Computed values

Q: What does r2SCAN+rVV10 give for NbSSe in R3m, rhombohedral?
A: The density of states within about 0.2 eV of the Fermi level is 0.828 states/eV per atom and the mean Fermi velocity is 2.504 10⁵ m/s.

Task: estimate the DFT-PBE result for BiSb in F-43m, cubic.
Answer: density of states within about 0.2 eV of the Fermi level 0.493 states/eV per atom and mean Fermi velocity 5.617 10⁵ m/s